Computed values

atomic H adsorbed on Mo(110) precovered with 1.7 PhMe per nm² (1.75 nm² cell) was studied in rev-vdW-DF2 (remark: this method missed its lab check on clean surfaces; the search may have missed a lower arrangement of the layer), where its formation energy (against H2(g)) equals -0.73 eV.
N on O's site near the interface of amorphous HfO2 on amorphous InGa3Zn2O8 (1.9 Å into the amorphous HfO2 from interface 1, at a site bonded to 3 Hf + 1 Zn, Fermi level at the VBM of amorphous InGa3Zn2O8, against N2 molecules and O2 molecules) was studied in r2SCAN meta-GGA (remark: one site in one model; includes a wider rearrangement of the stack; not checked against measurements), where its formation energy (charge +2) equals 1.91 eV and its formation energy (charge +1) equals 3.23 eV.
CH₃CH(CH₃)O adsorbed on the TiSi₂ (131) facet terminated by silicon and titanium (C54 structure, a axis shortest, c axis longest) was studied in rev-vdW-DF2 (remark: this method missed its lab check), where its formation energy (against CH4(g), H2O(g) and H2(g)) equals 0.16 eV.
Within r2SCAN+rVV10//rev-vdW-DF2, N(CH3)2 adsorbed on Al-terminated NiAl(100) (remark: the same calculation in rev-vdW-DF2 missed its lab check) is found to have a formation energy (against CH4(g), NH3(g) and H2(g)) of 0.53 eV.
Within rev-vdW-DF2, the CHC(C)O adsorbate on the Al/Ru-terminated RuAl(110) facet (remark: this method missed its lab check) is found to have a formation energy (against CH4(g), H2O(g) and H2(g)) of 4.29 eV.
In_i at the a-SiO₂/a-InGaZnO₄ interface (model no. 2) (3.7 Å into the amorphous SiO2 from interface 2, bonded to 4 O at charge +3, bonded to 1 O at charge +1, Fermi level at the VBM of amorphous InGaZnO4, against tetragonal In) was studied in HISS (remark: one site in one model; includes a wider rearrangement of the stack; not converged with the cell's size; an unsure charge correction; a hybrid's energy for a metal is a doubtful reference; not checked against measurements), where its formation energy (charge +3) equals -9.89 eV.
NH2NH adsorbed on Rh(111) precovered with 1.3 (Cp) per nm² (1.57 nm² cell) was studied in optB88-vdW//rev-vdW-DF2 (remark: the same calculation in rev-vdW-DF2 missed its lab check on clean surfaces), where its formation energy (against NH3(g) and H2(g)) equals 0.69 eV.
Within optB88-vdW//rev-vdW-DF2, CH2C(O)CHC(CH2)O adsorbed on Ir(100) (remark: the same calculation in rev-vdW-DF2 missed its lab check) is found to have a formation energy (against CH4(g), H2O(g) and H2(g)) of 3.80 eV.
Within rev-vdW-DF2, Zr(cyclo[CCHCHCHCH])Cl3 adsorbed on Al-terminated D023-ZrAl3(110) (remark: this method missed its lab check) is found to have a formation energy (against Zr(s), CH4(g), HCl(g) and H2(g)) of -1.23 eV.
Within HISS, interstitial O near the interface of HfO2 on Si(001) (0.7 Å into the Si from interface 1, the upper (001) face of Si against HfO2, bonded to 2 Hf + 1 Si at charge 0, bonded to 3 Hf at charge -2, Fermi level at the VBM of Si, against O2 molecules) (remark: one site in one model; the defect moves or rebonds away from this site; not checked against measurements) is found to have a formation energy (charge 0) of -4.33 eV.
oxygen adatom on Si-terminated NbSi₂(10-12) bearing 11.7 preadsorbed oxygen atoms per square nanometre (supercell area of 1.53 nm²) was studied in optB88-vdW//rev-vdW-DF2 (remark: the same calculation in rev-vdW-DF2 missed its lab check on clean surfaces; the surface itself rearranges; the layer has a lower arrangement that the search missed; may include a further rebuilding of the surface), where its formation energy (against H2O(g) and H2(g)) equals -1.71 eV and its change in adsorption energy from the clean surface (positive if weaker) equals -0.09 eV.
Within RPBE//rev-vdW-DF2, adsorbed SiH₃SiHSiH₃ on tetragonal WSi₂(112) (Si termination, Si precoverage 9.6 nm⁻²) (supercell area of 1.24 nm²) (remark: the same calculation in rev-vdW-DF2 missed its lab check on clean surfaces; the surface itself rearranges) is found to have a formation energy (against SiH4(g) and H2(g)) of -0.06 eV and a change in adsorption energy from the clean surface (positive if weaker) of 0.25 eV.
Within HSE06 hybrid DFT, Zn interstitial near the amorphous Al₂O₃/amorphous InGa₃Zn₂O₈ interface (1.6 Å into the amorphous Al2O3 from interface 2, bonded to 4 O at charge +2, Fermi level at the VBM of amorphous InGa3Zn2O8, against hcp Zn) (remark: one site in one model; a hybrid's energy for a metal is a doubtful reference; not checked against measurements) is found to have a formation energy (charge +2) of -6.03 eV.
Within r2SCAN+rVV10//rev-vdW-DF2, CH₃CH₂CHC on a tetragonal MoSi₂(110) surface terminated by both Mo and Si atoms (remark: the same calculation in rev-vdW-DF2 missed its lab check) is found to have a formation energy (against CH4(g) and H2(g)) of 2.93 eV.
a Si vacancy near the interface of SiO2 on Si0.75Ge0.25(110) strained to Si (0.8 Å into the Si0.75Ge0.25 from interface 2, at a site bonded to 1 O + 3 Si, Fermi level at the VBM of Si0.75Ge0.25, against Si) was studied in HISS (remark: one site in one model; not converged with the cell's size; not checked against measurements), where its formation energy (charge -2) equals 5.63 eV.
O at an interstitial site in amorphous In-Ga-Zn oxide (In:Ga:Zn = 2:1:1 at. ratio) (at a site where it rests at charge 0 as a peroxide ion, with O bonded to In at 2.18 Å, Ga at 2.19 Å, In at 2.24 Å, and O bonded to In at 2.11 Å, Fermi level at the conduction band minimum, against ½O2) was studied in r2SCAN meta-GGA (remark: a learned potential made the glass; not checked against measurements, and a related check on crystals missed; a single hole may be bound too weakly; one site in one model; a lower form of another sort isn't counted), where its formation energy (charge -1) equals 0.46 eV.
CH₂OH(ads) on O-precovered Ru(10-15) with an O areal density of 8.9 × 10^14 cm⁻² (supercell area of 1.35 nm²) was studied in RPBE//rev-vdW-DF2 (remark: the same calculation in rev-vdW-DF2 missed its lab check on clean surfaces; the search may have missed a lower arrangement of the layer), where its formation energy (against CH4(g), H2O(g) and H2(g)) equals 1.72 eV and its change in adsorption energy from the clean surface (positive if weaker) equals 0.57 eV.
Within HISS, N_O near the interface of the SiO₂-capped polar faces of GaN (2.3 Å into the amorphous SiO2 from interface 1, the Ga face, (0001), of GaN against SiO2, at a site bonded to 2 Si, Fermi level at the VBM of GaN, against N2 molecules and O2 molecules) (remark: one site in one model; not checked against measurements) is found to have a formation energy (charge +1) of 4.64 eV, a formation energy (charge 0) of 5.41 eV and a formation energy (charge -1) of 8.12 eV.
Within HSE06 hybrid DFT, interstitial Na near the interface of HfO2/SiO2 on Si(001) (model 2) (2.8 Å into the amorphous SiO2 from interface 3, the second interface of SiO2 with HfO2, bonded to 2 O at charge +1, Fermi level at the VBM of Si, against bcc Na) (remark: one site in one model; a hybrid's energy for a metal is a doubtful reference; not checked against measurements) is found to have a formation energy (charge +1) of -2.22 eV.
Al(CH3CH(CH2)CH3)2 adsorbed on Al/Cu-terminated η2-CuAl(001) (axes b < c < a) was studied in r2SCAN+rVV10//rev-vdW-DF2 (remark: the same calculation in rev-vdW-DF2 missed its lab check), where its formation energy (against Al(s), CH4(g) and H2(g)) equals 4.61 eV.
Within optB88-vdW//rev-vdW-DF2, CH₃CNCH₂ adsorbed on θ-CuAl₂(101) (Al/Cu-terminated) (remark: the same calculation in rev-vdW-DF2 missed its lab check) is found to have a formation energy (against CH4(g), NH3(g) and H2(g)) of 3.10 eV.
Within RPBE//rev-vdW-DF2, Ru(chd) adsorbed on Ru/Si-terminated CsCl-type RuSi(110) precovered with 14.4 Si per nm² (0.97 nm² cell, chd: 1,3-cyclohexadiene) (remark: the same calculation in rev-vdW-DF2 missed its lab check on clean surfaces; the surface itself rearranges) is found to have a formation energy (against Ru(s), CH4(g) and H2(g)) of 6.17 eV and a change in adsorption energy from the clean surface (positive if weaker) of -1.20 eV.
CH₂CHCH adsorbed on Ni-terminated δ-Ni₂Si(100) (axes b < a < c) precovered with 8.6 SiCl per nm² (supercell area of 1.05 nm²) was studied in r2SCAN+rVV10//rev-vdW-DF2 (remark: the same calculation in rev-vdW-DF2 missed its lab check on clean surfaces; the surface itself rearranges; the layer rearranges into a higher form than its reference, and a lower one may exist; the layer has a lower arrangement that the search missed), where its formation energy (against CH4(g) and H2(g)) equals 6.64 eV and its change in adsorption energy from the clean surface (positive if weaker) equals 3.59 eV.
near-interface H interstitial in the o-HfO₂(100)/a-SiO₂ stack (4.0 Å into the orthorhombic HfO2 from interface 2, bonded to 1 O at charge +1, bonded to 3 Hf at charge -2, Fermi level at the VBM of orthorhombic HfO2, against H2 molecules) was studied in HSE06 hybrid DFT (remark: one site in one model; its depth differs with its charge; not checked against measurements), where its formation energy (charge -2) equals 11.02 eV.